| Compound | Space group | System | Method | Remark | Maximum first-shell bond length around oxygen [Å] | Volume change [%] |
|---|---|---|---|---|---|---|
| NaAuH2O2 | Pm | at 12 GPa | DFT-PBEsol | doubtful: the cell's symmetry or starting geometry may have kept it from a lower structure | 0.998 | -15.57 |
| monoclinic LaScTiBiO6 | #6 | at 6 gigapascals | DFT-PBEsol | - | 2.199 | -4.846 |